Pt2AuGa2 in P4/mbm, (100) surface, 11.1 Å film / r2SCAN+D3(BJ)-ATM / work function φ: 4.95 eV
intermetallic YTi6Sn4(10-11) in R-3m, 9.6 Å film / DFT-PBEsol / work function φ: 3.91 eV
MgPd6Ga8, (10-11) film, about 12 Å thick (on the ordered crystal's own axes), with Sn for the outermost Ga / DFT-HSE06 / work function φ: 4.53 eV
Fe, film, in (0001) orientation,, about 8 Å thick, with In for the outermost Fe / DFT-HSE06 (remark: doubtful) / work function φ: 2.81 eV
intermetallic Mo4Rh5Zn(110) in P4/mmm, 5.8 Å film / WC / work function φ: 4.37 eV
Ca2Cu2Ga in C2/c, (100) surface, 13.7 Å film / HSE12s / work function φ: 2.47 eV
NbCoTe2 in Cmce, sheet, 2 layers / HSE06+D3(BJ) / work function φ: 4.68 eV
intermetallic Cu4Al(100) in I4/m, 8.6 Å film / DFT-HSE06 / work function φ: 4.20 eV
intermetallic VMo3(110) in Fm-3m, 8.7 Å film / DFT-PBEsol / work function φ: 4.69 eV
yttrium iron carbide Y2FeC2 in C2/m, (001) slab, 22.5 Å film / DFT-HSE06 (remark: doubtful) / work function φ: 2.27 eV
yttrium copper aluminum silicide Y3CuAl3Si2 in P-62m, (10-10) slab, 17.8 Å film / r2SCAN+SOC / work function φ: 2.89 eV
hafnium vanadium sulfide Hf3V2S10 in C2/m, isolated sheet, 1 layer / DFT (LDA) / work function φ: 6.21 eV
Ba3LaAg4 in P4/mmm, (110) surface, 13.9 Å film / optB88-vdW / work function φ: 1.60 eV
intermetallic NbCuAl(100) in I4mm, 8.6 Å film / HISS / work function φ: 3.75 eV
lanthanum copper gallium germanide LaCu2GaGe in P4/nmm, (100) slab, 6.3 Å film / r2SCAN+SOC / work function φ: 3.66 eV
Nb5Ga3 in I4/mcm, (101) surface, 6.8 Å film / DFT-PBEsol / work function φ: 3.96 eV